First-principles data

r²SCAN gives a neutral Zn vacancy in Rb2Zn2OS2 (C2/m) (28-atom cell) a net spin moment of the cell of 2 μB. DD-RSH-CAM predicts that an iron atom occupying a molybdenum lattice site (next to 5 S and 1 Te) in ordered W0.5Mo0.5S1.75Te0.25 (#6) (1-in-4 replacement) (remark: doubtful: the moment doesn't fit the electron count, so bands are partly filled on this k-mesh) has a net spin moment of the cell of 2.5 μB and a largest spin moment on one atom of 3.817 μB. GGA-PBEsol predicts that a neutral Cd vacancy (site 3 of 5) in MgCd5SeTe5 (Pm) (24-atom cell) (remark: doubtful) has a net spin moment of the cell of 0.278 μB and a largest spin moment on one atom of 0.048 μB. HSE06 predicts that a chlorine atom occupying a nitrogen lattice site in AlN (#225) (dopant: Cl, 12.5%) (remark: doubtful) has a net spin moment of the cell of 0.074 μB. HSE06+D3(BJ) gives a neutral Ti vacancy in Ti3VTe8 (R-3m) (24-atom cell) a net spin moment of the cell of 3.015 μB and a largest spin moment on one atom of 1.931 μB. r2SCAN+rVV10 gives a magnesium atom occupying a sodium lattice site in Cs2NaCoF6 (#166) (1-in-4 replacement) a net spin moment of the cell of 15 μB and a largest spin moment on one atom of 3.178 μB. GGA-PBEsol predicts that neutral silver on the germanium site in AgAlGeSe4 (#82) (35-site supercell) (remark: doubtful) has a net spin moment of the cell of 0.416 μB and a largest spin moment on one atom of 0.042 μB. HISS gives a neutral Cu interstitial in Ca2Ru3O8 (C2/m) (26-atom cell) a net spin moment of the cell of 7 μB and a largest spin moment on one atom of 1.359 μB. r2SCAN+D3(BJ)-ATM predicts that As substituting for O (next to 2 Cd and 2 Zn) in CdZn4O5 (Imm2) (1 in 15) has a net spin moment of the cell of 1 μB and a largest spin moment on one atom of 0.321 μB. r2SCAN+D3(BJ) gives a selenium atom occupying an iodine lattice site (site 2 of 3) in ordered TiBr0.5I2.5 (#38) (1-in-20 replacement) (remark: doubtful: the cells may differ in a second way, such as a distortion that only some of them made, so their differences needn't come from the stated change) a net spin moment of the cell of 1 μB and a largest spin moment on one atom of 0.614 μB. BLYP gives a neutral P vacancy in In2PAs (P3m1) (36-atom cell) (remark: doubtful) a net spin moment of the cell of 0.206 μB and a largest spin moment on one atom of 0.015 μB. MS1 gives a hafnium atom occupying an indium lattice site in MgInAlTe4 (#82) (1-in-5 replacement) a net spin moment of the cell of 0.999 μB and a largest spin moment on one atom of 0.569 μB. GGA-PBEsol predicts that neutral fluorine at an interstitial site in Y2SiMoO8 (#5) (24-site supercell) (remark: doubtful: it relaxed to a cell whose proportions differ from the given one's by over 8%) has a net spin moment of the cell of 1 μB and a largest spin moment on one atom of 0.205 μB. vdW-DF2 gives a neutral arsenic vacancy defect (next to 3 Al and 1 In) in In4Al3P4As3 (#1) (28-site supercell) (remark: doubtful: the moment doesn't fit the electron count, so bands are partly filled on this k-mesh) a net spin moment of the cell of 0.888 μB and a largest spin moment on one atom of 0.056 μB. WC gives a lithium atom occupying an indium lattice site in CdIn2O4 (#141) (1-in-8 replacement) a net spin moment of the cell of 2 μB and a largest spin moment on one atom of 0.231 μB. GGA-PBEsol predicts that P substituting for O (4-fold site) in Ca2ZnO3 (Cmc21) (1 in 24) has a net spin moment of the cell of 1 μB and a largest spin moment on one atom of 0.236 μB. r²SCAN gives a neutral Ge vacancy in SrCoGe2 (R-3m) (32-atom cell) (remark: doubtful) a net spin moment of the cell of 7.591 μB. GGA-PBEsol gives a phosphorus atom occupying a magnesium lattice site in calcium titanate-type MgAl2O4 (dopant: P, 16.7%) a net spin moment of the cell of 1 μB and a largest spin moment on one atom of 0.266 μB. LDA gives a tin atom occupying a bismuth lattice site in SrBi2Al2O7 (#155) (1-in-8 replacement) a net spin moment of the cell of 1 μB and a largest spin moment on one atom of 0.350 μB. r2SCAN+rVV10 gives a selenium atom occupying a chlorine lattice site (site 2 of 2) in NiCl2 (#186) (1-in-16 replacement) a net spin moment of the cell of 15 μB and a largest spin moment on one atom of 1.593 μB. WC predicts that Ta substituting for Ca (site 2 of 2) in two-layer pseudowollastonite (CaSiO3) (C2/c) (1 in 6) has a net spin moment of the cell of 2.998 μB and a largest spin moment on one atom of 2.205 μB. HSE06 gives a neutral indium vacancy defect in Mn2Pd4InSn (#166) (32-site supercell) (remark: doubtful) a net spin moment of the cell of 36.81 μB. GGA-PBEsol predicts that an arsenic atom occupying a tellurium lattice site in Ga2S2Te (#109) (1-in-6 replacement) has a net spin moment of the cell of 1 μB and a largest spin moment on one atom of 0.413 μB. MS1 gives a cobalt atom occupying a nickel lattice site in Hf2ZrNi4Sb4 (#121) (1-in-16 replacement) a net spin moment of the cell of 1 μB and a largest spin moment on one atom of 1.023 μB.